First-principles data

Calculations on beryllium- and tungsten-doped TiO2 anatase (1 Be and 1 W in place of titanium in 16 formula units) (space group P1, fully optimized lattice, most stable atomic arrangement found) with r2SCAN+rVV10 (remark: not checked against measurements) yield a maximum O displacement from the ideal position of 0.28 Å.